First-principles data

At the HSE06 level, La_Ni substitutional defect at the interface between NiGe(101) and Ge(111) (1.79·10¹⁴ at./cm²) (remark: another sort of site lies lower; a lone dopant may differ; an idealized interface; the same calculation in r2SCAN failed its lab check) shows an electron injection barrier at the contact of 0.51 eV and a p-type Schottky barrier height of 0.24 eV.

According to r²SCAN+rVV10, the cubic TaIr3 (111)/hexagonal Ti2InN (0001) interface has a separation work of 5.74 J/m², a minimum interfacial distance of 2.46 Å and a work function difference (TaIr3 minus Ti2InN) of 0.66 eV.

According to r²SCAN with HSE06 band edges, a Ti3Cu4 contact on ZnTe (001) (remark: this method failed its lab check) has a Schottky barrier Φn of 0.92 eV and a Schottky barrier Φp of 1.04 eV.

At the r²SCAN+rVV10 with HSE06 band edges level, trigonal Er2O2Se (0001) on a rhombohedral MgPdF6 (0001) substrate (remark: 4f levels left out) shows a valence band discontinuity ΔEv (positive if higher in Er2O2Se) of 1.85 eV and a conduction band discontinuity ΔEc (positive if higher in Er2O2Se) of 0.59 eV.

According to r²SCAN+rVV10 with HSE06 band edges, F-43m ZnSe(100) on P-4m2 InGaP2(001) [zincblende (100)], fit 4 (remark: not checked against measurements) has a valence band discontinuity ΔEv (positive if higher in ZnSe) of -0.13 eV and a conduction band discontinuity ΔEc (positive if higher in ZnSe) of 0.43 eV.

According to r²SCAN+rVV10, the rhombohedral Bi (01-12)/chalcopyrite AgAlTe2 (101) interface has a minimum interfacial distance of 2.82 Å and an interface dipole of -1.08 eV.

At the r²SCAN+rVV10 level, the zinc-blende ZnTe (110)/cubic CsCl (110) interface shows a separation work of 0.21 J/m², a minimum interfacial distance of 3.91 Å and an interface dipole of 0.26 eV.

According to r²SCAN+rVV10, P42/mnm RuO2(101) on P63/mmc MoSe2(0001) has a minimum interfacial distance of 2.88 Å and an interface dipole of 0.26 eV.

According to r²SCAN+rVV10, the chalcopyrite ZnSnSb2 (110)/cubic ScPdSb (110) interface has a separation work of 1.83 J/m², a minimum interfacial distance of 2.68 Å and an interface dipole of 0.20 eV.

At the r²SCAN+rVV10 level, the tetragonal ZnSiAs2 (110)/cubic ZnSe (110) interface shows a separation work of 1.32 J/m², a minimum distance across the interface of 2.39 Å and an interface dipole of 0.13 eV.

According to a dielectric-dependent hybrid with spin–orbit coupling, the LaScxIn1−xO3 (x = 0.25)/SrHfxSn1−xO3 (x = 0.75) heterojunction on SrHf0.75Sn0.25O3(001) (remark: this method failed a lab check: barrier for electrons) has a conduction band discontinuity ΔEc (positive if higher in SrHf0.75Sn0.25O3) of 0.421 eV.

At the r2SCAN level, Hf2Pd on c-BN(001) shows an interfacial energy per unit area (γ_int) of 2.33 J/m².

At the r2SCAN level, a NbRh contact on AlGaN2 (0001) shows an interfacial energy per unit area (γ_int) of 0.70 J/m².

According to r²SCAN+rVV10, the rhombohedral As (0001)/fcc Pt (111) interface has a separation work of 2.08 J/m², a minimum interfacial distance of 2.37 Å and a work function difference (As minus Pt) of -1.34 eV.

According to r²SCAN+rVV10, the tetragonal LuVO4 (110)/orthorhombic PtO2 (110) interface has a separation work of 1.62 J/m², a minimum interfacial distance of 1.98 Å and an interface dipole of -0.65 eV.

According to r2SCAN, a Ti5Si3 contact on Ga2AsSb (110) has an interfacial energy per unit area (γ_int) of 0.91 J/m².

At the r²SCAN+rVV10 level, the tetragonal AlInAs2 (100) [zincblende (110)]/cubic LaP (100) interface shows a separation work of 0.69 J/m², a minimum interfacial distance of 2.40 Å and an interface dipole of 0.49 eV.

According to r²SCAN+rVV10 with HSE06 band edges, tetragonal CdAs2 (100) on an orthorhombic Ag3PSe4 (010) substrate has a valence band discontinuity ΔEv (positive if higher in CdAs2) of 1.03 eV and a conduction band discontinuity ΔEc (positive if higher in CdAs2) of 0.61 eV.

At the r²SCAN+rVV10 level, the cubic LaB6 (111)/SiO2 (101) (I-42d) interface shows a minimum interfacial distance of 1.50 Å and an interface dipole of -1.61 eV.

According to r²SCAN+rVV10, the orthorhombic LaRh (010)/rhombohedral SrCN2 (01-12) interface has a minimum interfacial distance of 2.60 Å and an interface dipole of 1.11 eV.

At the r²SCAN with HSE06 band edges level, Ba on CdS(000-1) (remark: this method failed a lab check: a barrier's change between two contacts on one III–V crystal; this method failed a lab check: a barrier's change between two nitrides or other such compounds on Si or Ge) shows a Schottky barrier Φn of -0.24 eV and a Schottky barrier Φp of 2.41 eV.

According to r²SCAN+rVV10 with HSE06 band edges, tetragonal Cu2HgSiTe4 (001) on a rhombohedral NaYS2 (10-14) substrate has a valence band discontinuity ΔEv (positive if higher in Cu2HgSiTe4) of 1.60 eV and a conduction band discontinuity ΔEc (positive if higher in Cu2HgSiTe4) of -0.89 eV.

At the r²SCAN+rVV10 level, the cubic BaZrO3 (110)/fcc Ni (110) interface (remark: this method missed its lab check) shows an out-of-plane ε∞ of the film of 4.51.

According to r2SCAN, a crystalline Ru3Cu electrode on a-HfSiO4, interfacial oxygen 7 nm⁻² (remark: a learned potential made the glass) has a vacuum WF of the gate electrode with the dielectric removed of 5.902 eV and an unrelaxed W_sep of 0.883 J/m².

At the r²SCAN+rVV10 level, the hexagonal ZnO (10-10)/monoclinic As2Te3 (100) interface shows a separation work of 0.40 J/m², a minimum interfacial distance of 2.65 Å and an interface dipole of 0.77 eV.

According to r²SCAN+rVV10 with HSE06 band edges, the tetragonal Ta2Se (001)/scheelite CaWO4 (001) interface (remark: this method failed a lab check: a barrier's change between two metals on one substrate) has a Schottky barrier Φn of 0.79 eV and a Schottky barrier Φp of 4.79 eV.

According to r²SCAN with HSE06 band edges, a Pt3Zn contact on Si (111) (remark: this method failed its lab check) has a Schottky barrier Φn of 0.70 eV and a Schottky barrier Φp of 0.42 eV.

At the r²SCAN+rVV10 level, zinc blende-structured BN (110) covered by CuZn (110) shows a metal–substrate distance of 1.97 Å.

At the r2SCAN level, an YAs contact on Ge (111) shows an interfacial energy per unit area (γ_int) of 0.23 J/m².

At the r²SCAN+rVV10 with HSE06 band edges level, 1L-MoS2/1L-ZrNBr shows a conduction band discontinuity ΔEc (positive if higher in MoS2) of 0.258 eV.

According to HSE06 with spin–orbit coupling, the Si1−xGex (x = 0.375)/Si1−xGex (x = 0.125) heterojunction on Si(001) has a conduction band discontinuity ΔEc (positive if higher in Si0.875Ge0.125) of -0.093 eV, a valence band discontinuity ΔEv (positive if higher in Si0.625Ge0.375) of 0.259 eV, a calculated Eg(Si0.625Ge0.375) of 0.856 eV and a calculated Eg(Si0.875Ge0.125) of 1.022 eV.

At the r²SCAN+rVV10 level, Pm-3m NiAl(110) on Pm-3n W(110) shows a separation work of 4.64 J/m², a minimum interfacial distance of 2.52 Å and a work function difference (NiAl minus W) of 0.81 eV.